{"formula": "the gas-phase abstraction SiCl(CH3)3 + NH2 → SiCl(CH2)(CH3)2 + NH3", "xc": "ωB97X-D3(BJ)", "R_C–H (reacting bond in reactant 1) [Å]": 1.10, "Mayer bond order of the reacting C-H bond in the first reactant": 0.93, "Hirshfeld partial charge on C at the reaction center of the first reactant [e]": -0.24}
{"formula": "the product complex of the gas-phase abstraction Cu(dmap)2 + OH → Cu(CH3N(CH2)CH2CH(CH3)O)(dmap) + H2O", "case": "singlet; dmap: 1-dimethylamino-2-propoxide", "xc": "ωB97X-D3(BJ)", "d(C–H) for the bond broken by the reaction [Å]": 4.06, "Mayer bond index of the C-H bond that the reaction cleaves": 0.00, "O–H distance (bond formed in the reaction) [Å]": 0.96, "bond order (Mayer) of the O–H bond formed on going from reactants to products": 0.99}